DFT-LDA gives Hg2STe (I-42d) an average volume per atom of 28.9 Å3/atom.

PET-OMat-S (machine-learned potential) predicts that GaPd4La (Cmmm) has a lowest zone-center optical phonon frequency (negative if imaginary) of 57.77 cm^-1.

GGA-PBEsol gives TiP (I41md) a magnetization M of 0.16 μ_B/atom.

HSE predicts that Sn5MgSe6 (C2/m) has a lattice parameter a of 7.309 Å, a unit cell dimension b of 12.57 Å, a unit-cell edge length c of 7.312 Å, a mass density of 5.719 g/cm3, a mean NN distance of 2.848 Å and a ∠(a, c) of the conventional cell of 109.3 degrees.

HSE predicts that HgCdBeSe3 (Cm) has a Debye characteristic temperature from elastic data of 222.6 K.

GGA-PBEsol predicts that Co5RuW2 (Amm2) has a density of states within about 0.2 eV of the Fermi energy of 0.888 states/eV per atom.

HSE gives Zn3Se2Te (I-4m2) a lowest photon energy hν with α ≥ 10 μm⁻¹ of 3.551 eV, a reflectivity R(λ = 589 nm) of 21.05 %, a refractive index at 589 nm of 2.695, an extinction coefficient at 589 nm of 0.015, a refractive index at 193 nm of 2.538 and an extinction coefficient at 193 nm of 2.530.

DFT-LDA gives GaMn2Ta (P4/mmm) (biaxial ε∥ = +1.2%, (001) plane) an average volume per atom of 12.8 Å3/atom.

MACE-MPA-0+D3(BJ) (machine-learned potential) gives TiZr3S6Se2 (R-3m) a heat of formation of -1.47 eV atom⁻¹.

r²SCAN gives GaW2C (P63/mmc) a density of states within about 0.2 eV of the Fermi energy of 0.497 states/eV per atom, a G_VRH of 99.15 GPa, a Young's modulus (Voigt–Reuss–Hill average) of 259.1 GPa, an elastic tensor component C11 of 322.1 GPa, an elastic tensor component C12 of 117.6 GPa and an elastic tensor component C13 of 208.3 GPa.

GGA-PBEsol predicts that BiGaRh2Nb2 (I-42d) has an elastic tensor component C13 of 128.2 GPa, an elastic tensor component C33 of 236.8 GPa, an elastic tensor component C44 of 66.88 GPa, a Poisson's ratio (Voigt–Reuss–Hill average) of 0.333, a polycrystalline P-wave velocity of 5.014 km s⁻¹ and a transverse acoustic velocity vT in polycrystalline form of 2.507 km s⁻¹.

r²SCAN gives AlPd (P213) a lattice parameter a of 4.864 Å, a mass density of 7.698 g/cm3 and a mean NN distance of 2.555 Å. Experimentally, AlPd (P213) has a = 4.867 Å (FeSi type (B20), high-temperature phase). Experimentally, AlPd (rhombohedral, R-3) has a density of 7.75 g/cm³ (298 K, X-ray density, X-ray diffraction).